Computed values

Experimentally, NbB (Cmcm) has a work function of 3.61 eV (298 K). We ran DFT (PBE) on the (001) CrB-type NbB surface (film 4.7 angstroms in thickness) and found that its WF is 3.67 eV.
When Ga8PN7 in Fm-3m is calculated with MACE-MPA-0 (machine-learned potential), the average volume per atom is 10.7 Å³/atom.
When the (11-20) Mg4SeTe3 surface in P3m1 (film 11.3 angstroms in thickness) is calculated with DFT (PBEsol), the ionisation energy is 5.87 eV.
We ran r2SCAN+SOC on a neutral missing P atom (VP) (next to 4 Ga) in Ga2AlP2Sb in Imm2 (biaxial ε_∥ = -2.25% on (001) ≡ {001}_tet, 30 atoms/cell, μ_i from the pure elements) (remark: doubtful: it includes the strain energy of another functional's geometry) and found that its energy of formation is 3.47 eV.
When the (11-20) Ni2Al5 surface in R-3m (film 4.2 angstroms in thickness) is calculated with revPBE, the WF is 4.08 eV.
We ran r2SCAN meta-GGA on the (010) Hg3Zn2SeTe4 surface in Cm (film 4.5 angstroms in thickness) (remark: doubtful: it includes the strain energy of another functional's geometry) and found that its surface formation energy is 0.17 J m-2.
We ran r2SCAN meta-GGA on Pb5ZnTe6 in C2/m and found that its unit-cell parameter a is 7.886 Å, its lattice constant b is 13.54 Å, its c lattice constant is 7.906 Å, its calculated density is 7.811 g/cm3, its average nearest-neighbor distance ⟨d_NN⟩ is 3.070 Å and its Zn–neighbour distance averaged over the 6 closest atoms is 2.985 Å.
We ran HSE06@PBE on RbKMg2F6 in P4/mmm and found that its theoretical width of the largest electronic gap close to E_F is 9.499 eV and its theoretical E_LUMO − E_HOMO is 9.499 eV.
We ran DFT (PBE) on the (110) B2 NiAl surface (film 8.2 angstroms in thickness) and found that its average nearest-neighbor distance ⟨d_NN⟩ is 2.457 Å, its separation of the film's two opposite outermost atomic planes is 6.275 Å and its minimum distance between any two atoms is 2.416 Å.
When MgTiO3 (R-3) is measured, the band gap is 3.7 eV (geikielite). We ran r2SCAN meta-GGA on ilmenite MgTiO3 and found that its theoretical minimum vertical band gap is 4.011 eV.
When a neutral O vacancy (site 2 of 2) in hexagonal BaTiO3 in P63/mmc (30-atom cell, from the pure elements) is calculated with MACE-MPA-0 (machine-learned potential), the energy of formation is 4.63 eV.
When InBNP in R3m is calculated with PET-OMat-S (machine-learned potential) (remark: without LO-TO splitting), the highest phonon wavenumber at q = 0 (without LO–TO splitting) is 947 cm-1.
We ran DFT (PBEsol) on the (11-20) HfMoN2 surface in P-6m2 (film 5.9 angstroms in thickness) and found that its WF is 3.97 eV.
We ran DFT (PBE) on the (110) surface of LiH in Fm-3m (18.3 Å film) and found that its electron affinity (EA) is 1.22 eV.
When the (001) ZrTiO4 surface in I41/a (film 7.8 angstroms in thickness) is calculated with rigid-ion Morse (force field), the surface formation energy is 1.25 J m-2.
We ran PBE0 on Hf2SnSiO8 in P-1 (remark: doubtful: it includes the strain energy of another functional's geometry) and found that its formation energy referenced to the R-3 phases of Sn3SiO8 and Hf3SiO8 is -2.436 meV atom⁻¹.